Calculated properties

C40 NbSi2 (P6222)
functional: r2SCANh
total magnetic moment per atom: 0.00 μB per atom

Ce2O3 (P-3m1)
functional: revPBE
total magnetic moment per atom: 0.40 μB per atom

chromic fluoride (R-3c)
functional: BEEF-vdW
remark: in its own antiferromagnetic order
total magnetic moment per atom: 0.00 μB per atom

Heusler Ni2TiGa (Fm-3m)
functional: vdW-DF3-opt2
total magnetic moment per atom: 0.00 μB per atom